{"compound": "cubic ScN", "system": "(001)-oriented surface, 11.3 Å slab", "method": "WC", "work function [eV]": 3.55}
{"compound": "fcc Cd", "system": "(001)-oriented surface, 13.5 Å slab", "method": "PBE+D3(BJ)+SOC", "work function [eV]": 4.18, "expt.": "Cd (phase not stated): work function = 4.08 eV (average of widely scattered measurements)"}
{"compound": "CoNiCu", "space_group": "I4mm", "system": "(110)-oriented surface, 3.5 Å slab", "method": "r²SCAN", "work function [eV]": 4.75}
{"compound": "half-Heusler CePdBi", "system": "(110)-oriented surface, 12.1 Å slab", "method": "GGA-PBE", "work function [eV]": 3.30}
{"compound": "Ti₃Co₂NiSi₃", "space_group": "Amm2", "system": "(110)-oriented surface, 7.0 Å slab", "method": "GGA-PBE", "work function [eV]": 4.13}
{"compound": "CaFe₂P₂", "space_group": "I4/mmm", "system": "(101)-oriented surface, 10.7 Å slab", "method": "GGA-PBE", "remark": "doubtful", "work function [eV]": 4.65}
{"compound": "NiZnSn2", "space_group": "P-3m1", "system": "(10-10) surface, 7.2 Å film", "method": "GGA-PBEsol", "work function [eV]": 4.29}
{"compound": "NaPb", "space_group": "P4/mmm", "system": "(110)-oriented surface, 7.1 Å slab", "method": "PBE+SOC", "work function [eV]": 2.55}
{"compound": "RuCoSi₂", "space_group": "P2₁", "system": "(001)-oriented surface, 13.7 Å slab", "method": "LDA", "work function [eV]": 4.69}
{"compound": "ZrTaS₂Se₂", "space_group": "Pm", "system": "isolated sheet, 1-layer-thick film", "method": "r2SCAN+D3(BJ)", "remark": "doubtful", "work function [eV]": 5.17}
{"compound": "NbSiC2", "space_group": "P3m1", "system": "(11-20) surface, 4.8 Å film", "method": "GGA-PBEsol", "work function [eV]": 4.32}
{"compound": "ZrSnSe₂S₂", "space_group": "P2/m", "system": "isolated sheet, 2L", "method": "LDA", "work function [eV]": 6.09}